{"formula": "O on C's site with added H near the interface of nitrided SiO2 on the polar faces of 4H-SiC", "case": "6.8 Å deep on the 4H-SiC side of interface 1, nitrided SiO2/Si-face 4H-SiC(0001)", "xc": "HISS", "remark": "one site in one model; one charge is only metastable; the passivant doesn't stay bonded at the defect; the same calculation in HSE06 missed its lab check", "thermodynamic charge-state transition energy (+2/+1) measured from the valence band top of 4H-SiC [eV]": -0.75}